Computed values

When tetragonal ScBa2O3Cl (space group P4/nmm) is calculated with PBEsol, the conduction-band effective mass is 0.57 m₀.